| Formula | System | Method | Remark | Result |
|---|---|---|---|---|
| rearranged amorphous Si₃N₄ with NH₂ and NH groups | one impact of a neutral 25 eV Ne atom, incident along the normal, aimed at a point 0.1 Å from the highest Si atom, on a line that passes 0.60 Å from H 0.7 Å above the top and 0.66 Å from N at the top, slab at 0 K | RPBE on r2SCAN geometries | not checked against measurements; a longer run might end differently; one trajectory, not a mean; a learned potential made the glass | residual energy change ΔE (relaxed slab and departed species at rest minus unperturbed slab and free projectile) 6.22 eV |
| clean Cu(111) | one impact of a neutral 5 eV O atom, normal incidence, impact line 0.71 Å from one top Cu atom and 1.90 Å from another top Cu atom, slab at 0 K | RPBE on r2SCAN geometries | not checked against measurements; one trajectory, not a mean | ΔE_lasting = E(relaxed slab with O) + E(whatever left it, at rest) − E(untouched slab) − E(free O) -3.99 eV |